Nitrogen-site germanium (Ge_N) in hexagonal gallium mononitride (charge 0, spin 1/2, about C1 symmetry, nucleus: Ga with 4 N at 1.93 to 1.95 Å, 4.94 Å from the atom with the most spin) was studied in HSE06 (remark: the isotropic part lacks core polarization), where its isotropic ⁶⁹Ga hyperfine coupling a equals 25.0 MHz and its axial ⁶⁹Ga hyperfine coupling b (A∥ = a + 2b) equals 2.89 MHz.
Gallium-site chromium (Cr_Ga) in InGaZnO4 (indium gallium zinc oxide) in No. 10 (Ga and Zn ordered in rows, charge +1, spin 1, about Cs symmetry, nucleus: Ga with 4 O at 1.87 to 1.88 Å, 3.18 Å from the atom with the most spin) was studied in HSE06 (remark: the isotropic part lacks core polarization), where its isotropic ⁶⁹Ga hyperfine coupling a equals 18.5 MHz and its axial ⁶⁹Ga hyperfine coupling b (A∥ = a + 2b) equals 1.24 MHz.
Gallium-site magnesium (Mg_Ga) in monoclinic gallium sesquioxide (charge 0, spin 1/2, on the Ga site with 6 O at a mean 2.00 Å, about C1 symmetry, nucleus: Ga with 6 O at 1.93 to 2.09 Å, 2.09 Å from the atom with the most spin) was studied in PBEsol on HSE06 geometries (remark: the isotropic part lacks core polarization), where its isotropic ⁶⁹Ga hyperfine coupling a equals -39.1 MHz and its axial ⁶⁹Ga hyperfine coupling b (A∥ = a + 2b) equals 0.35 MHz.
Within DD-PBE0 on HSE06 geometries, a gallium-site vacancy (V_Ga) in ZB gallium monoarsenide (charge -2, spin 1/2, about C3v symmetry, nucleus: Ga with 4 As at 2.44 to 2.49 Å, 5.97 Å from the atom with the most spin, mean of 3 alike) (remark: sensitive to the k-mesh; the isotropic part lacks core polarization) is found to have an isotropic ⁶⁹Ga hyperfine coupling a of 29.1 MHz and an axial ⁶⁹Ga hyperfine coupling b (A∥ = a + 2b) of 4.83 MHz.
A pair made of a gallium substitutional and interstitial iron (Ga_Si–Fe_i) in diamond cubic elemental silicon (charge 0, spin 3/2, about C3v symmetry, nucleus: Ga with 4 Si at 2.33 to 2.44 Å and 1 Fe at 2.49 Å, part of the defect, 2.49 Å from the atom with the most spin) was studied in HSE06 (remark: the isotropic part lacks core polarization), where its isotropic ⁶⁹Ga hyperfine coupling a equals -16.5 MHz and its axial ⁶⁹Ga hyperfine coupling b (A∥ = a + 2b) equals -3.40 MHz.